Simulation summary

r2SCAN predicts that interstitial H near the interface of amorphous La2O3 on amorphous SiO2 (3.0 Å into the amorphous La2O3 from interface 2, bonded to 1 La + 1 O at charge +1, bonded to 3 La at charge -1) (remark: one site in one model; shallow levels aren't counted; its depth differs with its charge) has a most stable defect charge state with the Fermi energy at the amorphous La<sub>2</sub>O<sub>3</sub> valence-band edge of 1 e and a q at E<sub>F</sub> = E<sub>CBM</sub> of amorphous La<sub>2</sub>O<sub>3</sub> of -1 e.
TASK predicts that O-vacancy defect near the interface of an amorphous La<sub>2</sub>O<sub>3</sub> film on amorphous HfO<sub>2</sub> (0.5 Å into the amorphous HfO2 from interface 1) (remark: one site in one model; shallow levels aren't counted; a lower structure may be missing) has a most stable defect charge state with the Fermi energy at the amorphous La<sub>2</sub>O<sub>3</sub> valence-band edge of 2 e and a q at E<sub>F</sub> = E<sub>CBM</sub> of amorphous La<sub>2</sub>O<sub>3</sub> of -2 e.